Compound & Symmetry & System & Theory & Remark & Total-energy difference E − E(ordered I4mm) [meV per atom] \\
\hline
orthorhombic Rb2I3BrF2 & Amm2 & Amm2 ordered phase, 0% dissimilar pairs & HSE06 & - & 25.97 \\
monoclinic Ta3AgAu & Cm & - & vdW-DF-C09 & doubtful: it includes the strain energy of another functional's geometry & 1.210 \\
orthorhombic CsRbMgI4 & Cmmm & - & B1WC & doubtful: it includes the strain energy of another functional's geometry & -0.064 \\
orthorhombic MgFePd6 & Cmcm & - & vdW-DF2 & doubtful: it includes the strain energy of another functional's geometry & 0.830 \\
orthorhombic PdRh3Ni4As2P2 & Pmm2 & - & SevenNet-l3i5 (machine-learned potential) & - & -18.27 \\
orthorhombic Hf4Ag3PdCu4 & Amm2 & - & HSE06 & doubtful: it includes the strain energy of another functional's geometry & -0.533 \\
monoclinic Cs4Ca4AsPSb2 & C2 & - & PBEsol & - & -3.899 \\
monoclinic SrRh2SiGe & Cm & - & HSE06 & doubtful: it includes the strain energy of another functional's geometry & 2.718 \\